Boltzmann equation in r²SCAN predicts that BaGa(BO3)F2 (space group P-62c) has a coherence fraction κC/(κP + κC) at 300 K from r2SCAN BTE calculations of 8.98 %, an anisotropy factor κ_lat(max)/κ_lat(min) at T = 300 K from the BTE with the r2SCAN meta-GGA of 1.01, a smallest principal value of the lattice thermal conductivity tensor at 300 K from the Boltzmann transport equation with r²SCAN of 2.54 W/(m K), a mean ratio of phonon line width to phonon frequency at 300 K (DFT-BTE, r2SCAN) of 2.83 % and an average κL (r2SCAN, 300 K) of 2.55 W/(m K).